First-principles data

[HISS] interstitial C near the interface of SiO2 on the polar faces of 4H-SiC, 2.4 Å into the 4H-SiC from interface 2, the C face, (000-1), of 4H-SiC against SiO2, bonded to 2 C at charge +2, bonded to 2 C + 2 Si at charge -2 (remark: one site in one model; one charge is only metastable; the same calculation in HSE06 missed its lab check): ε(-1/-2) − E_VBM, 4H-SiC = 3.69 eV